DFT results

compound & symmetry & case & theory & remark & result & experimental value \\
\hline
YNb2Al4 & I4/mmm & Ta-on-Nb substitution, on 1 of 8 sublattice sites & PBEsol & - & DOS near EF (about ±0.4 eV) 0.596 states/eV per atom & - \\
Cu2NiSnO4 & P2/m & Co-on-Cu substitution (site 2 of 2), dopant: Co, 12.5% & r2SCAN & - & total magnetization of the cell 10 μB; largest atomic spin magnetic moment 1.912 μB & - \\
RbK2MoSe4 & I-42m & - & PBEsol+DMFT & - & calculated Eg 0.00 eV & - \\
Pu2ZnGa3 & R-3m & - & TM & - & net spin moment 1.79 Bohr magnetons per atom & - \\
BaOsF6 & R-3m & (11-20) surface, 3.8 Å film & HSE06 & - & average nearest-neighbour interatomic distance 2.034 Å; height difference between the highest and lowest nuclei in the film 2.653 Å; shortest interatomic distance 1.935 Å & - \\
CsBC4N4 & C2/c & Ge-on-B substitution, on 1 of 4 sublattice sites & DD-r2SCANH & - & calculated largest energy gap near the Fermi level 5.717 eV; calculated occupied-unoccupied gap 3.601 eV; total magnetization of the cell 1 μB; largest atomic spin magnetic moment 0.210 μB & - \\
MnPd8 & I4/mmm & neutral Mn-on-Pd antisite (next to 2 Mn and 10 Pd), 27-atom cell & PBEsol & - & average outward displacement of the defect's nearest neighbors -0.016 Å; maximum host-atom displacement 0.093 Å & - \\
ordered CdS0.25Se0.5Te0.25 & R3m & neutral F interstitial, 48-atom host supercell, chemical potentials taken from the elemental phases & MS0 & doubtful: it includes the strain energy of another functional's geometry & formation enthalpy -1.69 eV & - \\
zinc blende BeSe & - & Rh-on-Be substitution, on 1 of 27 sublattice sites & MS0 & - & total magnetization of the cell 3.001 μB; largest atomic spin magnetic moment 1.704 μB & - \\
Rb2GeClI3 & Immm & - & HSE06 & - & average electron effective mass 0.15 m0 & - \\
Ti2ZrMoSe8 & - & two-dimensional (2D) nanosheet & optPBE-vdW & - & electron work function 5.48 eV & - \\
Sr3Cd2P4 & C2/m & (010) surface, 4.3 Å film & r2SCAN+D3(BJ)-ATM & - & surface energy γ 0.92 J/m^2 & - \\
chalcopyrite AgAlSe2 & I-42d & - & r2SCAN & - & a-axis lattice constant 5.999 Å; c-axis lattice parameter 10.93 Å & a = 5.96 Å (chalcopyrite, 300 K) \\
Si2CGe & Fmm2 & (100) surface plane, slab thickness = 5.2 Å & LDA & - & conduction band minimum below the vacuum level 4.82 eV & - \\
CrN & I4/mmm & - & PBEsol & - & DOS near EF (about ±0.4 eV) 0.784 states/eV per atom; largest atomic spin magnetic moment 1.957 μB & CrN (phase not stated): ordered moment = 2.36 μB (for Cr, 4.2 K, low-temperature distorted phase, neutron diffraction) \\
monoclinic CsSnCl3 & P21/c & (001) surface, 7.7 Å film & PBEsol & - & surface energy γ 0.06 J/m^2 & - \\
thortveitite-type Mn2As2O7 & - & (110) surface plane, slab thickness = 5.2 Å & LDA & not the ground state & surface energy γ 0.76 J/m^2 & - \\
Zr6Ru2Li3Zn & I4mm & - & r2SCAN & - & E_form -0.11 eV per atom & - \\
BaAgBiTe3 & P21/m & - & r2SCAN & - & E_form -0.85 eV per atom & - \\
Mg3ZrAu2 & Pmc21 & (110) surface plane, slab thickness = 12.1 Å & HISS & - & calculated Eg 0.00 eV & - \\
Au4Ag5In & - & slab model of the (100) surface, roughly 7 angstroms thick, using the ordered phase's crystallographic axes, outermost silver atoms replaced by lithium & LDA & doubtful & DOS near EF (about ±0.2 eV) 0.245 states/eV per atom & - \\
CaH2PbO2Br2 & Cm & (010) surface plane, slab thickness = 7.8 Å & r2SCAN+rVV10 & - & ionization energy 6.17 eV & - \\
Sc3Sb2Te & C2/m & Sn-on-Sb substitution, on 1 of 10 sublattice sites & rev-vdW-DF2 & - & DOS near EF (about ±0.4 eV) 0.397 states/eV per atom & - \\
La8As5P & I-4 & Sb substituting for As (site 2 of 2), 10% Sb & TM & - & DOS near EF (about ±0.4 eV) 0.822 states/eV per atom & - \\